compound; symmetry; theory; result
CoSn2; Cmce, #64; r²SCAN; "shear modulus 59.0 GPa; Young's modulus 140 GPa; Poisson ratio 0.19; density 8.71 g/cm³; hydrostatic bulk modulus 74.0 GPa; universal anisotropy index 0.15"
RbAuP; Cmce, #64; r2SCAN+rVV10; mean electron effective mass 0.56 m_e
Zr4NbZn3; P4/mmm, #123; r²SCAN; "absorption of a small sphere in water (400 to 700 nm) 13 μm²/μm³; absorption of a small sphere in water (700 to 1350 nm) 5.5 μm²/μm³"
ThRhGa; P-62m, #189; r²SCAN; "nearest neighbours (Rh–Ga) 2.65 Å; nearest neighbours (Th–Rh) 2.98 Å"